DFT results

When UIrSi (Pnma, orthorhombic) ((001) biaxial strain, ε∥ = +1.5%, ε⊥ = 0) is calculated with DFT (PBEsol), the DOS within ~0.4 eV of EF is 1.771 states/eV per atom, the DOS spin polarization near EF is 44.75 %, the maximum spin magnetic moment on a single atom is 1.037 μB, the strain energy per atom is 9.620 meV/atom and the average in-plane stress (tensile positive) is 5.524 GPa.
We ran HISS on CaNi2Pd2Ga6 (Amm2, orthorhombic) and found that its DOS within ~0.4 eV of EF is 0.282 states/eV per atom.
When BaIrAlO6 (P-31m, trigonal) is calculated with vdW-DF, the DOS within ~0.4 eV of EF is 0.764 states/eV per atom and the maximum spin magnetic moment on a single atom is 0.023 μB.
When In6NSb2PAs2 (Cm, monoclinic) is calculated with TM, the DOS within ~0.4 eV of EF is 0.139 states/eV per atom.
When Nb2W2CN2 (C2, monoclinic) (C2 site ordering) is calculated with DFT-LDA, the DOS within ~0.4 eV of EF is 0.361 states/eV per atom.
We ran DFT (PBEsol) on Ir6LiAl5 (Cmmm, orthorhombic) and found that its DOS within ~0.4 eV of EF is 0.206 states/eV per atom.
We ran BEEF-vdW on CuNiO2 (C2/m, monoclinic) (parallel spin configuration) and found that its DOS within ~0.4 eV of EF is 0.317 states/eV per atom, its DOS spin polarization near EF is 58.01 % and its maximum spin magnetic moment on a single atom is 1.263 μB.
When ordered Sc4.5Al1.5N (P-3m1, trigonal) ((0001) biaxial strain, ε∥ = +3%, ε⊥ = 0) is calculated with r2SCAN meta-GGA, the DOS within ~0.4 eV of EF is 0.808 states/eV per atom, the strain energy per atom is 22.85 meV/atom and the average in-plane stress (tensile positive) is 6.204 GPa.